{"formula": "AuBiSr", "sg": "No. 194", "case": "+1% biaxial strain in the (10-10) plane", "xc": "r2SCAN meta-GGA", "remark": "without LO-TO splitting", "top optical phonon [cm⁻¹]": 122}
{"formula": "cubic perovskite Br3CsPb", "case": "-0.75% biaxial strain in the (001) plane", "xc": "GW (G0W0 from PBE)", "calculated smallest direct gap [eV]": 2.050}
{"formula": "c-BP", "observed": "electronic permittivity 7.8 (300 K), refractive index 3.251 (at 500 nm, 298 K)", "xc": "r2SCAN meta-GGA", "mean electronic relative permittivity": 8.741, "long-wavelength refractive index (mean over directions)": 2.957, "birefringence (extraordinary less ordinary index)": 0.000}
{"formula": "CaCrF4", "sg": "No. 140", "case": "spins ferromagnetic", "xc": "r2SCAN meta-GGA", "net moment [μB per atom]": 0.7}